DFT results

According to PBEsol, AuBiSe4 (P2/m) has a mean atomic volume of 25.2 Å³ per atom.